Computed values

We ran r²SCAN on a Ga vacancy near the interface of SiO2 on the polar faces of GaN (1.2 Å into the GaN from interface 2, the N face, (000-1), of GaN against SiO2, at a site bonded to 4 N) (remark: one site in one model; the defect moves or rebonds away from this site; includes a wider rearrangement of the stack; not converged with the cell's size; an unsure charge correction; the same calculation in HSE06 missed its lab check) and found that its (0/-3) charge transition level above the VBM of GaN is 1.54 eV.
When O vacancy close to the GaN(0001)/Al2O3 interface (Ga-face (0001) GaN/a-Al2O3 interface 1, 4.8 Å into the Al2O3) is calculated with r²SCAN (remark: one site in one model; a lower state of another sort isn't counted; a lower structure may be missing; the same calculation in HSE06 missed its lab check), the (+2/0) charge transition level above the VBM of GaN is 1.48 eV.